When a $\mathrm{F_{O}}$-$\mathrm{Zr_{Si}}$ pair in alpha-quartz SiO$_2$ [P3$_2$21, trigonal] (charge 0, spin 1/2, about C1 symmetry, nucleus: O with 1 Si at 1.60 Å and 1 Zr at 1.93 Å, 1.93 Å from the atom with the most spin) is calculated with HSE (remark: this charge is never the stable one), the ¹⁷O A$_{iso}$ is 3.56 MHz, the ¹⁷O dipolar hyperfine coupling T (A∥ = a$_{iso}$ + 2T) is -0.98 MHz, the ¹⁷O quadrupolar coupling constant C$_Q$ is -2.33 MHz, the electric field gradient asymmetry parameter is 0.16, the local spin population from Voronoi analysis is 0.020 electrons and the p-projected spin magnetization within the atom's PAW sphere is -0.006 electrons.
We ran r²SCAN molecular dynamics on one impact of a neutral 25 eV C atom on bare monoclinic HfO2(-111) (incident along the normal, on a line that passes 0.80 Å from O 1.2 Å below the top and 1.59 Å from Hf 1.2 Å below the top, slab at 0 K, depths below the host's highest atom, negative above it) (remark: the total energy wasn't well conserved; one trajectory, not a mean) and found that its slab kinetic energy at 0.4 fs is 0.00 eV, its slab kinetic energy at 3.6 fs is 0.00 eV, its slab kinetic energy at 6.7 fs is 0.00 eV, its slab kinetic energy at 9.8 fs is 0.01 eV, its slab kinetic energy at 12.9 fs is 0.05 eV and its slab kinetic energy at 16 fs is 0.43 eV.